wurtzite zinc oxide, C-on-O substitution, charge +1, spin 3/2, about C3v symmetry, nucleus: C with 4 Zn at 2.14 to 2.17 Å, part of the defect and with the most spin by r2SCAN on HSE06 geometries (remark: this charge is never the stable one; in a test radical the isotropic part was over 25% off the all-electron value) => A_iso(¹³C) 79.1 MHz, ¹³C anisotropic hyperfine parameter b (A∥ = a + 2b) 0.45 MHz
bare Ru(0001), aniline adsorbed, 1.01 nm² cell by r2SCAN+rVV10 => supercell dipole moment change due to adsorption, positive when the positive end points to the vacuum 0.85 e Å, work-function shift on adsorption -1.56 eV, ZPE correction to the adsorption energy -0.03 eV, harmonic adsorption entropy at 250 °C and 1 bar -208 J/(mol K)
Si(100)-(2×1), with one H on each dimer atom, reaction Si-H* + Si2Cl6 → Si-Si(SiCl3)Cl2* + HCl (ligand exchange on a hydrogen-ended surface; SiCl3 = trichlorosilyl), 1.18 nm² cell by rev-vdW-DF2//r2SCAN+rVV10 (remark: not checked against measurements) => E_ads of the unreacted molecule (negative = bound) -0.46 eV, reaction energy with both reactants and products at infinite separation 0.29 eV, energy of the separated products relative to the separated reactants, at the best site found 0.19 eV, E_rxn with the gaseous product still adsorbed, relative to the separated reactants 0.30 eV, product desorption energy -0.02 eV
clean Mo(110), Mo(CO)6 adsorbed on a full inhibitor layer of methanesulfonic acid (bound by MeSO3H → CH3SO3* + ½ H2; 5.9 per nm²), less one molecule per cell,, lateral cell area: 1.54 nm² by r2SCAN+rVV10 (remark: the reference layer relaxed to a lower form) => closest approach of the molecule's O to any inhibitor H atom 2.54 Å, height of the precursor's Mo relative to the undisturbed layer's topmost non-H atom 3.3 Å, net molecular charge in the adsorbed state (Bader partitioning) -0.21 e
H3O⁺-assisted hydrolysis of SiF3–OSi(OH)3 (a cluster mimicking SiO2) at the Si–O bond in water, microsolvated by 3 extra waters, 1 mol/L etchant, associative route by r2SCAN-D4/SMD//B3LYP-D4 (remark: this method missed its lab check; the change with temperature is unreliable; probably too high, as the hydronium must stay beside the bond) => log₁₀(k_TST/s⁻¹) per bond (80 °C, [etchant] = 1 M) 1.7, log₁₀(k_TST/s⁻¹) per bond (160 °C, [etchant] = 1 M) 1.8
baddeleyite-type hafnium oxide, Sr-on-Hf substitution paired with a C-on-O substitution, charge +4, at a 3-fold site of O, C1 symmetry, local vibrational mode: the highest of 4, mainly a stretch of O-C by r²SCAN (remark: its lab check passed, but had no case like this) => harmonic wavenumber ν̃ 1490 cm⁻¹, harmonic frequency with ¹³C substituted for ¹²C at the defect C atom 1447 cm⁻¹, ω_harm (¹⁶O→¹⁸O, one O at 1.28 Å from defect C) 1477 cm⁻¹
amorphous SiO2 surface with an OH density of 4.1 nm⁻², reaction O-H* + Ru(EtCp)2 → O-Ru(EtCp)* + EtCpH (Ru(EtCp)2 = bis(ethylcyclopentadienyl)ruthenium) at a full inhibitor layer of hexamethyldisilazane (bound by SiMe3(NHSiMe3) + H* → SiC3H9* + SiC3H11N; 2.8 per nm²), lateral cell area: 1.45 nm² by r2SCAN+rVV10 (remark: not checked against measurements; from a constrained structure, not a true saddle; one patch of a glass that a learned potential made; the slab has a lower form) => saddle-point energy relative to the isolated reactants 4.93 eV, reaction barrier from the adsorbed state 5.54 eV
monoclinic gallium oxide, Mg-on-Ga substitution paired with a C-on-O substitution, most stable configuration of each charge state by HSE (remark: the pair may not be bound; not checked against measurements) => lowest eigenvalue of the elastic dipole tensor in charge state -1, with the Fermi level at the VBM (positive for lattice expansion) -2.9 eV, elastic dipole tensor, middle principal component, q = -1, EF at VBM, positive if the defect expands the lattice 12.5 eV, P1 in the -1 charge state for EF = Ev (elastic dipole principal values ordered P1 ≥ P2 ≥ P3, positive for dilatation of the crystal) 16.6 eV
InGaZnO4 with an amorphous structure, O atom (neighbours Ga at 1.89 Å (which has 4 O), Ga at 2.05 Å (5 O), In at 2.32 Å (5 O), In at 2.35 Å (5 O); 2.8 Å from the defect) at an O vacancy (charge 0; the missing O was bonded to 3 In and 1 Zn; nearest metals Zn at 1.6 Å, In at 1.6 Å, In at 2.3 Å, In at 2.5 Å and Ga at 3.6 Å) by HSE06 ΔSCF on r2SCAN geometries (remark: not checked against measurements; a learned potential made the glass) => O 1s XPS binding energy shift vs. the mean over O atoms in the defect-free film 0.25 eV
bare Cu(111), etch step NF3(g) → F (on 3 Cu) + NF2 (on 1 Cu) (NF3 breaking its N-F bond), 0.88 nm² cell by transition-state theory on rev-vdW-DF2//r2SCAN+rVV10 (remark: not checked against measurements; a structure isn't fully relaxed) => log10 of the reaction rate per free site (s⁻¹) from the gas at 1 Torr and 25 °C -1.1, log10 of the reaction rate per free site (s⁻¹) from the gas at 1 Torr and 250 °C 0.6, log10 of the reaction rate per free site (s⁻¹) from the gas at 1 Torr and 600 °C 1.7, log10 of the rate constant (s⁻¹) from the adsorbed state at 25 °C 8.2
zinc-blende indium phosphide [F-43m], H interstitial paired with a B-on-In substitution, most stable configuration of each charge state by DD-r2SCAN => lowest eigenvalue of the elastic dipole tensor in charge state +1, with the Fermi level at the VBM (positive for lattice expansion) -10.6 eV, elastic dipole tensor, middle principal component, q = +1, EF at VBM, positive if the defect expands the lattice -10.6 eV, P1 in the +1 charge state for EF = Ev (elastic dipole principal values ordered P1 ≥ P2 ≥ P3, positive for dilatation of the crystal) 0.2 eV
Mg-doped, O-deficient anatase TiO2 (1 Mg_Ti + 1 V_O in 8 f.u.), lowest-energy configuration found, relaxed at zero stress, space group Cm, ideal anatase axes a ≤ b, single domain, clamped, 0 K by DFT-LDA (remark: the same calculation in r2SCAN+rVV10 missed its lab check; the anatase cell is probably only metastable; the cell is polar, so this may be a frozen ferroelectric's response) => minimum eigenvalue of the total (electronic + ionic) dielectric tensor 19.1, second-largest principal static dielectric constant 35.0, maximum principal static relative permittivity 77.0
antipolar Pbca-HfO2 with 6.25% Ce on the cation sublattice and sequential dopant filling of adjacent (010) cation planes (indexed in the polar cell), variable-cell relaxation to zero stress, Hf30Ce2O64 supercell by r²SCAN => shortest cell edge in the pseudocubic setting 5.037 Å, intermediate-length cell edge in the pseudocubic setting 5.088 Å, longest pseudocubic lattice parameter 5.250 Å
an isolated pair of neutral Ti and La atoms, lowest electronic state found, spin-unrestricted by scalar-relativistic ωB97M-V (remark: unlike r2SCAN's) => twice the total spin projection (2S_z) at 1.5 Å 1, twice the total spin projection (2S_z) at 2.2 Å 1
In-Ga-Zn oxide (amorphous, 1:4:1 metal atomic ratio), O atom (neighbours Ga at 1.90 Å (which has 4 O), Ga at 1.91 Å (3 O), Zn at 2.07 Å (3 O), Zn at 2.20 Å (4 O); 2.7 Å from the defect) at an O vacancy holding one H (charge 0; as H on metal; the missing O was bonded to 1 In, 1 Ga and 2 Zn; nearest metals Zn at 1.7 Å, Zn at 1.9 Å, Ga at 2.2 Å, In at 2.4 Å and Ga at 3.5 Å) by r²SCAN (remark: a learned potential made the glass; this form is never the stable one in HSE06) => site-projected s spin magnetisation (PAW sphere) 0.009 electrons, p component of the local spin magnetization in the PAW sphere 0.054 electrons
the aqueous oxidation of the Si-Si bond of Si(SiH3)2(OH)-SiH3 (a cluster model of silicon) by H2O2 with HF, 3 further explicit waters, etchant at 1 mol/L, its parts already together, one-step oxidation by r2SCAN-D4/SMD//B3LYP-D4 (remark: this method missed its lab check) => G_rel of the reactant complex (RC) at 25 °C, with the infinitely separated reactants set to zero 17.1 kJ/mol, Gibbs energy of the transition state relative to the separated reactants (2 Si-O bonds form, Si-Si breaks, O-O breaks and 3 H transfers, 25 °C) 61.5 kJ/mol, Gibbs energy ΔG of the post-reactive complex relative to the reactants at infinite separation (25 °C) -494.9 kJ/mol
CH3CCH/Rh(211) by detailed balance with unit sticking on RPBE//rev-vdW-DF2 (remark: the same calculation in rev-vdW-DF2 missed its lab check on binding energies) => log10(k_des/s⁻¹) at 200 °C -2.5, log10(k_des/s⁻¹) at 300 °C 1.0, log10(k_des/s⁻¹) at 400 °C 3.4
hafnium silicate [I4_1/amd], P-on-Si substitution paired with a N-on-O substitution, charge -2, Cs symmetry, local vibrational mode: the 3rd highest of 3, in a phonon gap by r²SCAN (remark: its lab check passed, but had no case like this) => change in harmonic vibrational frequency on ¹⁵N labelling of the ¹⁴N atom of the defect -7.9 cm⁻¹, harmonic isotopic shift on replacing ¹⁶O with ¹⁸O at a site 2.54 Å from the defect's N -19.4 cm⁻¹
vacuum-separated Hf0.5Zr0.5O2 (010) slab containing 12 cation layers and constructed from the monoclinic structure (space group P21/c), plane-by-plane Hf/Zr ordering, uncovered surfaces by r2SCAN+rVV10 (remark: not checked against measurements) => cation sublattice layer spacing L7–L8 (L1 at the face with the higher vacuum level E_vac) 2.605 Å, cation sublattice layer spacing L8–L9 (L1 at the face with the higher vacuum level E_vac) 2.611 Å, cation sublattice layer spacing L9–L10 (L1 at the face with the higher vacuum level E_vac) 2.595 Å, cation sublattice layer spacing L10–L11 (L1 at the face with the higher vacuum level E_vac) 2.644 Å, cation sublattice layer spacing L11–L12 (L1 at the face with the higher vacuum level E_vac) 2.399 Å
non-polar orthorhombic (Pbcn) HfO2 with Sn on 6.25% of the cation sites and uncompensated vacancies on 3.12% of the O sites, unstressed, disorder represented by a single Hf30Sn2O62 quasirandom cell by r2SCAN+rVV10 (remark: not checked against measurements) => shortest cell edge in the pseudocubic setting 4.905 Å, intermediate-length cell edge in the pseudocubic setting 5.195 Å, longest pseudocubic lattice parameter 5.694 Å
gas-phase formation of TaHF4 and Al(CH3)2F from TaF5 and AlH(CH3)2 via ligand exchange by PBE0-D3(BJ)//ωB97X-D3(BJ) (remark: not checked against measurements) => ΔrH(298 K) -23.3 kJ/mol
4H-silicon carbide, K interstitial, at the global minimum of its migration energy profile by GGA-PBEsol (remark: depends on the cell's size; not checked against measurements) => lowest eigenvalue of the elastic dipole tensor in charge state +1, with the Fermi level at the VBM (positive for lattice expansion) 16.8 eV, elastic dipole tensor, middle principal component, q = +1, EF at VBM, positive if the defect expands the lattice 16.8 eV, P1 in the +1 charge state for EF = Ev (elastic dipole principal values ordered P1 ≥ P2 ≥ P3, positive for dilatation of the crystal) 47.0 eV
In-Ga-Zn oxide (amorphous, 4:1:1 metal atomic ratio), In atom (neighbours O at 2.09, 2.11, 2.12 and 2.17 Å; nearest metal In at 3.16 Å; 2.32 Å from the defect) with the most spin in its sphere at an O vacancy (charge +1; the missing O was bonded to 3 In and 1 Zn; nearest metals In at 2.2 Å, In at 2.3 Å, Zn at 2.6 Å, In at 2.6 Å and Ga at 3.3 Å) by HSE06 on r2SCAN geometries (remark: a learned potential made the glass; it may ionize in a larger cell; this form is never the stable one in HSE06) => site-projected s spin magnetisation (PAW sphere) 0.083 electrons, p component of the local spin magnetization in the PAW sphere 0.034 electrons, d-orbital spin population in the atom's PAW sphere 0.008 electrons
reaction CN* → C* + N* on Si-terminated hexagonal MoSi2(10-11) by rev-vdW-DF2 (remark: this method missed its lab check; the surface itself rearranges; a much lower path may exist) => forward barrier Ea,fwd, referenced to the adsorbed reactant 2.00 eV
gas-phase dissociation TeCl(OEt)⁺ → TeCl⁺ + OEt by ωB97M-V//ωB97X-D3(BJ) (remark: not checked against measurements; a structure keeps a stray imaginary mode) => dissociation energy at 0 K 2.79 eV
gas-phase reaction Al(N(CH3)2)2I → AlH(N(CH3)2)I + CH3NCH2 by r2SCAN+rVV10//PBE0-D3(BJ) (remark: not checked against measurements) => ΔrH(298 K) 172.3 kJ/mol
titanium [P6_3/mmc], random distribution of interstitial carbon, c = 6.2/100 per lattice site, no phonons, direction-averaged by LDA + Kubo-Greenwood on PBEsol geometries (remark: not checked against measurements) => ρ_res 84.4 μΩ-cm, residual resistivity per unit defect concentration 14 μΩ cm per % of sites
TiN (100), bare, reaction [C5H7O2]* + Ru(chd)(CO)3 → [C5H7O2]Ru(chd)(CO)2* + CO (Ru(chd)(CO)3 = tricarbonyl(1,3-cyclohexadiene)ruthenium) at a full inhibitor layer of acetylacetone (enol) (bound by Hacac → C5H7O2* + ½ H2; 3.4 per nm²), lateral cell area: 1.78 nm² by r2SCAN+rVV10 (remark: not checked against measurements; a structure isn't fully relaxed; from a constrained structure, not a true saddle) => saddle-point energy relative to the isolated reactants 5.08 eV
elementary step MoI4* + SiI3* → MoI3* + SiI4* on Si-terminated Mo5Si3(110) by harmonic transition-state theory on optB88-vdW//rev-vdW-DF2 (remark: the same calculation in rev-vdW-DF2 missed its lab check on barriers; close to its periodic image, so may depend on the cell's size; the saddle is only one stage's, and another may be higher; DFT didn't follow the whole path) => common logarithm of the rate constant of the forward reaction in s⁻¹ per site, at 200 °C and unit coverages -5.7, common logarithm of the rate constant of the forward reaction in s⁻¹ per site, at 300 °C and unit coverages -2.4, common logarithm of the rate constant of the forward reaction in s⁻¹ per site, at 400 °C and unit coverages -0.1, log10 of the reverse rate constant in s⁻¹ at 300 °C, per site at unit coverages -18.6
Si dangling bond (backed by three N) near the interface of SiO2 on Si3N4 (model 2), a-Si3N4 side of interface 1, d = 5.4 Å by r²SCAN (remark: one site in one model; shallow levels aren't counted; the defect moves or rebonds away from this site) => stable charge state at the VBM of amorphous Si3N4 1 e, stable defect charge for the Fermi level at the bottom of the conduction band of amorphous Si3N4 -1 e
tetragonal (P42/nmc) ZrO2 with N on 6.25% of the anion sites and compensating vacancies on 3.12% of the O sites, stress-free, Zr32O58N4 cell by r2SCAN+rVV10 => density ρ 6.064 g/cc, effective polar-mode frequency 229 cm⁻¹
gas-phase ion-pair formation e⁻ + Sn(SiMe3)Cl3 → Sn(SiMe3)Cl2⁺ + Cl⁻ + e⁻ by PBE0-D3(BJ)//ωB97X-D3(BJ) (remark: not checked against measurements) => reaction threshold energy from thermochemistry at 0 K 7.12 eV